DFT results

Calculations on a surface Ir atom (bonded to H, O and 9 Ir; 1.2 Å below the adsorbate-free surface's top heavy atom; one of 2 alike) beside reacted H2 (split into 2 × H (on Ir)) on Ir(111), with a quarter layer of O in fcc hollows (2×2) (coverage 0.98 per nm²) with r²SCAN ΔSCF on r²SCAN+rVV10 geometries (remark: other products may be lower) yield an Ir 4f7/2 core-level binding energy (CLBE, Fermi-level reference, aligned to one measured peak) of 60.66 eV, a ΔE_B(Ir 4f7/2) relative to the substrate line of -0.14 eV, an initial-state Ir 4f7/2 chemical shift referenced to the substrate signal of -0.17 eV and a relaxation contribution to the Ir 4f7/2 chemical shift with respect to the substrate peak of 0.03 eV.